Computed values

## fluorinated monoclinic HfO2(001), with 7.6 bridging F per nm², then modified (added HF: 0.9 per nm²), recoil ejection of HfF3 from the surface, kick along the outward normal to the group HfF3 as a whole with ligands that it shared with its neighbours, which has 4 Hf-O and 2 F-Hf bonds to the surface and whose Hf lies 1.74 Å below the highest atom, 1.06 nm² cell at 0 K, one trajectory after a recoil of 11.89 eV
r2SCAN molecular dynamics results
remark: may be off, as the trajectory didn't conserve energy well
potential energy gained by the system at time 17.8 fs: 1.50 eV
potential energy gained by the system at time 35.8 fs: 2.80 eV
potential energy gained by the system at time 56.8 fs: 4.50 eV
potential energy gained by the system at time 82.3 fs: 6.19 eV
potential energy gained by the system at time 113.8 fs: 7.89 eV
potential energy gained by the system at time 157.3 fs: 8.55 eV

## amorphous Ga-Zn mixed oxide with a molar Ga-to-Zn ratio of 1:5, O atom (bonded to 3 Ga; 3.53 Å from the defect) at interstitial H (charge -1; as a hydroxyl; nearest metals Ga at 2.3 Å, Zn at 2.6 Å, Zn at 2.7 Å, Ga at 2.7 Å and Ga at 3.4 Å)
LAK on r2SCAN geometries results
remark: such values missed their lab check; a learned potential made the glass; metals trap two of the electrons, and in HSE06 such forms are almost never as stable as charge +1
¹⁷O quadrupolar coupling constant C_Q: 4.82 MHz

## bare α-Al2O3(0001), reaction SiCl4 → SiCl3* + Cl* (dissociative adsorption), 1.37 nm² cell
r2SCAN+rVV10 results
remark: this method missed its lab check on barriers
forward barrier from the adsorbed state: 0.74 eV
transition-state energy relative to the separated reactants: 0.03 eV
E_a,rev: 1.98 eV
largest energy rise from any state to any later state along the reaction coordinate: 0.74 eV

## H2O2* → OOH* + H* on Rh(111) already carrying 3.0 × 10¹⁴ PF3/cm², 1.01 nm² cell
harmonic transition-state theory on rev-vdW-DF2 results
remark: this method missed its lab check on clean surfaces' barriers; an adsorbed state may be short-lived; only an estimate, as no saddle converged; further bonds break past the saddle
lg(k_rev/s⁻¹) at 300 °C, site-normalised, unit coverages: 6.5

## CCCHCHO adsorbed on the Ir(100) surface
rev-vdW-DF2 results
nearest-neighbour C_ads–Ir_surf distance: 2.01 Å
nearest-neighbour O_ads–Ir_surf distance: 2.00 Å
longest intra-adsorbate C-C bond length: 1.51 Å
C–H bond length in the adsorbate: 1.10 Å
C–O bond length in the adsorbate: 1.36 Å

## zinc telluride (space group F-43m, #216), Cd_Zn at the Te core of the 30° Shockley partial dislocation, Burgers vector 1/6⟨112⟩, line along ⟨110⟩, glide plane (111), lowest core structure found, one defect per 17.3 Å of line
HSE06 on r2SCAN geometries results
remark: the same calculation in r2SCAN missed its lab check in Si
defect–dislocation interaction energy at defect charge q = 0, with attraction counted as positive: 0.17 eV

## GaAl3P4 (space group P-43m), Fe on Al's site, an ordered alloy
DD-RSH-CAM results
remark: this method missed its lab check
highest thermodynamically stable charge state: 0.00 e
lowest stable charge state: -1 e

## uncovered (0001) face of ruthenium, band of the Ru-C stretch of C bonded to O and Ru (2 modes per cell) at the reacting site after the step W(CO)5* → W(CO)4* + CO* (earlier: W(CO)6 dissociates at its bond to CO), 1.0 nm² cell
DFT-PBEsol results
remark: the product may have lower forms
d_avg of the bonds involved in the stretching mode: 1.884 Å